When the formation of SiH3* and HF* from SiH4* and F* on the Si-terminated (011) facet of PtSi (unit cell with b < a < c) is calculated with r2SCAN+rVV10//rev-vdW-DF2 (remark: not checked against measurements), the reaction energy (each species adsorbed separately) is 0.97 eV.

When the reaction O-H* + Si3H8 → O-SiH2(SiH3)* + SiH4 on amorphous Si2N2O surface terminated with 1.7 NH2, 3.4 OH and 3.4 NH groups per nm² (1.18 nm² supercell) is calculated with r2SCAN+rVV10 (remark: not checked against measurements; its edge-sharing tetrahedra may be unusually reactive; one patch of a glass that a learned potential made; the slab has a lower form), the reaction energy (from the separated reactants to the adsorbed products) is -1.19 eV, the reaction energy (from the separated reactants to the separated products) is -1.14 eV and the desorption energy of the gaseous product is 0.05 eV.

We ran rev-vdW-DF2//r2SCAN+rVV10 on the etch step HCl(g) → Cl (on 1 Hf) + H (on 1 O) (HCl splitting its H-Cl bond, starting over Hf and O) on hydroxylated monoclinic HfO2(-111), with 2.3 terminal OH, 2.3 bridging OH and 2.3 H2O per nm² (1.31 nm² cell) (remark: not checked against measurements) and found that its reaction energy (from the separated reactants to the product) is -1.32 eV and its energy of the same dissociation (from the separated reactants to its lowest product found, which may be bonded otherwise than in the equation) is -1.41 eV.

When the reaction Al(CH3CH(CH2)CH3)(N(CH3)2)* → Al(CH3CH(CH2)CH3)* + N(CH3)2* on Al-terminated Al3Ta(110) is calculated with RPBE//rev-vdW-DF2 (remark: this method puts whole depositions too far uphill), the reaction energy (each species adsorbed separately) is 0.40 eV.

We ran optB88-vdW//r2SCAN+rVV10 on the reaction N-H* + Hf(NMe2)4 → N-Hf(NMe2)3* + HNMe2 (Hf(NMe2)4 = tetrakis(dimethylamido)hafnium) at a full inhibitor layer of 1,2,4-triazole (bound by triazole + NH2* → C2H2N3* + NH3; 3.4 per nm²) on amorphous Si3N4 with 4.3 NH2 and 4.3 NH per nm² (1.16 nm² cell) (remark: not checked against measurements; its edge-sharing tetrahedra may be unusually reactive; one patch of a glass that a learned potential made; the slab has a lower form) and found that its reaction energy (from the separated reactants to the adsorbed products) is 0.03 eV and its reaction energy (from the separated reactants to the separated products) is -0.47 eV.

We ran optB88-vdW//rev-vdW-DF2 on the reaction Mo((CH3)3CN)2(CH3NCH2)(N(CH3)2)* → Mo((CH3)3CN)2(N(CH3)2)* + CH3NCH2* on Si-terminated tetragonal MoSi2(112) (remark: this method puts whole depositions too far uphill) and found that its reaction energy (each species adsorbed separately) is -1.16 eV.

We ran RPBE//rev-vdW-DF2 on SiBrN(CH3)2(ads) → SiN(CH3)2(ads) + Br(ads) on TiSi(210) (Si termination, b < c < a setting) (remark: not checked against measurements) and found that its reaction energy (each species adsorbed separately) is -0.10 eV.

We ran rev-vdW-DF2//r2SCAN+rVV10 on the reaction PH3(g) → PH2* + H* (dissociative adsorption; PH2 goes to the Si atom and H to the Ga atom) at the two atoms of one dimer (bare Si and bare Ga) on 2×1 reconstruction of the clean Si(001) surface (2.36 nm² surface cell) (remark: not checked against measurements) and found that its reaction energy (from the separated reactants to the product) is -1.28 eV.

We ran RPBE//rev-vdW-DF2 on the reaction CCCC* → CCC* + C* on Ru(0001) (remark: not checked against measurements) and found that its reaction energy (each species adsorbed separately) is -0.65 eV.

We ran optB88-vdW//r2SCAN+rVV10 on the reaction MoCl5 → MoCl5* (in which the surface's Si-Si bond parts) on Si(100)-2×1:H, with a single H on every dimer atom (1.18 nm² supercell) (remark: not checked against measurements; other bonds change too) and found that its reaction energy (from the separated reactants to the adsorbed products) is -0.29 eV.

We ran rev-vdW-DF2 on the reaction Al(Me-amd)* → Al* + Me-amd* on Al/Rh-terminated RhAl(110) (Me-amd: N,N'-dimethylacetamidinate) (remark: this method puts whole depositions too far uphill) and found that its reaction energy (each species adsorbed separately) is 0.95 eV.

We ran r2SCAN+rVV10 on the reaction [C5H7O2]* + Mo(MeCp)(CO)2(NO) → [C5H7O2]Mo(MeCp)(CO)(NO)* + CO (Mo(MeCp)(CO)2(NO) = dicarbonyl(methylcyclopentadienyl)(nitrosyl)molybdenum) at a full inhibitor layer of acetylacetone (enol) (bound by Hacac + OH* → C5H7O2* + H2O; 3.6 per nm²) on amorphous Al2O3 with 7.2 OH/nm² (1.11 nm² supercell) (remark: not checked against measurements; one patch of a glass that a learned potential made; the slab has a lower form) and found that its reaction energy (from the separated reactants to the adsorbed products) is 0.82 eV and its reaction energy (from the separated reactants to the separated products) is 0.94 eV.

We ran rev-vdW-DF2 on the surface reaction Al(C2H5)F_ads → AlF_ads + C2H5_ads on RuAl(100), Al termination (remark: this method puts whole depositions too far uphill) and found that its reaction energy (each species adsorbed separately) is 0.34 eV.

When the surface reaction AlH(CH3)_ads → AlH_ads + CH3_ads at the Al/Ni-terminated (110) surface of NiAl is calculated with r2SCAN+rVV10//rev-vdW-DF2 (remark: this method puts whole depositions too far uphill), the reaction energy (each species adsorbed separately) is 0.81 eV.

We ran RPBE//r2SCAN+rVV10 on the reaction GeH3* → GeH2* + H* (decomposition of an adsorbed fragment; the group's H moves to a surface Si atom that is three or more bonds from its site, and its Ge atom bonds to a surface Si atom that is two bonds from its site) at the two atoms of one dimer (Si-GeH3 and Ge-H) on otherwise clean Si(001)-2×1 (2.36 nm² cell) (remark: not checked against measurements; a bare dimer is flat rather than buckled in some state) and found that its reaction energy (to the product, at the best site found) is -0.85 eV.

When the reaction O-H* + Hf(MeCp)2Me2 → O-Hf(MeCp)2Me* + CH4 (Hf(MeCp)2Me2 = dimethylbis(methylcyclopentadienyl)hafnium) on hydroxylated m-ZrO2(-111) surface (4.5 bridging OH/nm²) (1.33 nm² supercell) is calculated with optB88-vdW//r2SCAN+rVV10 (remark: not checked against measurements), the reaction energy (from the separated reactants to the adsorbed products) is -2.81 eV, the reaction energy (from the separated reactants to the separated products) is -2.69 eV and the desorption energy of the gaseous product is 0.12 eV.

When the elementary step CCHCHCC* + * → CCHCHC* + C* on Ir(211) is calculated with optB88-vdW//rev-vdW-DF2 (remark: not checked against measurements), the reaction energy (each species adsorbed separately) is -0.05 eV.

We ran RPBE//rev-vdW-DF2 on the reaction Si3H8* → SiH3SiHSiH3* + H* on Ru/Si-terminated CsCl-type RuSi(110) (remark: not checked against measurements; an adsorbate has partly split; a bond is so stretched that an adsorbate may be little more than its pieces) and found that its reaction energy (each species adsorbed separately) is 0.39 eV.

When the reaction Zr(CH3)(Cp)* → Zr(Cp)* + CH3* on Si-terminated ZrSi2(021) (axes c < a < b) is calculated with RPBE//rev-vdW-DF2 (remark: this method puts whole depositions too far uphill), the reaction energy (each species adsorbed separately) is -1.23 eV.

We ran RPBE//r2SCAN+rVV10 on the reaction Ru(chd)(CO)3 → C9H7O3Ru* + H* (by C-H scission, with the H going to the surface's N; Ru(chd)(CO)3 = tricarbonyl(1,3-cyclohexadiene)ruthenium) on clean (100)-oriented TiN surface (1.16 nm² supercell) (remark: not checked against measurements) and found that its reaction energy (from the separated reactants to the adsorbed products) is 2.08 eV.

We ran ωB97M-V//r2SCAN+rVV10 with a CCSD(T) cluster correction on the reaction C2H4(g) → C2H4* (addition to dangling bonds; one C atom bonds to the bare site) at a bare Si atom at a step's edge on otherwise hydrogen-covered (000-1) face of 4H-SiC with bilayer steps (co-adsorbed H on an adjacent Si, slab supercell with 2.62 nm² surface area per side) (remark: not checked against measurements) and found that its reaction energy (from the separated reactants to the product) is -0.92 eV.

We ran r2SCAN+rVV10//rev-vdW-DF2 on MoO2Cl2* + Si(CH3)3* → MoO2Cl* + SiCl(CH3)3* on Mo(110) (remark: this method puts whole depositions too far uphill) and found that its reaction energy (each species adsorbed separately) is 1.39 eV.

We ran RPBE//rev-vdW-DF2 on the surface reaction CHCHCCHCH_ads → CHCHCCH_ads + CH_ads at the Co/Si-terminated (110) surface of CoSi2 (remark: not checked against measurements) and found that its reaction energy (each species adsorbed separately) is 0.75 eV.

We ran r2SCAN+rVV10 on the reaction [C4H10O2Si]H* + HfCp(NMe2)3 → [C4H10O2Si]Hf(C5H5)(NMe2)2* + HNMe2 (HfCp(NMe2)3 = (cyclopentadienyl)tris(dimethylamido)hafnium) at a full inhibitor layer of butyltrihydroxysilane (bound by Si(nBu)(OH)3 + H* → SiC4H11O2* + H2O; 2.8 per nm²) on amorphous SiO2 with 4.1 OH per nm² (1.45 nm² cell) (remark: not checked against measurements; one patch of a glass that a learned potential made; the slab has a lower form) and found that its reaction energy (from the separated reactants to the adsorbed products) is -1.76 eV and its reaction energy (from the separated reactants to the separated products) is -1.16 eV.